formula  symmetry  system  method  result
Cu2HgGeSe2Te2  C2  -  PBEsol  mean atomic volume 25 A^3/atom
Rb2MnBr4  Fmmm  +1% uniaxial strain along [001]  HSE06  calculated energy band gap 4.5 eV